DFT results

r²SCAN+rVV10 predicts that ScCa4Se5 (space group I4/mmm, tetragonal) has a (ρλ)_max (worst transport axis) of 282 ×10⁻¹⁶ Ω m².
r2SCAN meta-GGA predicts that IrZr6Ge2 (space group P-62m, hexagonal) has a (ρλ)_max (worst transport axis) of 22.4 ×10⁻¹⁶ Ω m².